DFT results

substitutional Si on Mo sites at the MoSi$_2$(110)/TiN(111) interface (tetragonal MoSi$_2$, Ti-terminated TiN), lowest-energy site, 1 antisite per 0.71 nm², 4:9 surface-cell coincidence, twist 0.1°, TiN strain 0.9% and 0.6% | r2SCAN (remark: an idealized interface, with no sites tried inside the TiN) | shortest Si-Si bond length at the antisite atom: 2.35 angstrom | nearest-neighbor Si-Ti distance from the antisite atom: 2.58 angstrom | nearest-neighbor Si-Mo distance from the antisite atom: 2.86 angstrom | Si-antisite Bader charge: -0.51 e | Hirshfeld magnetic moment of the Si antisite: 0.00 μ_B | site volume of the Si antisite atom by Voronoi analysis: 14.3 Å3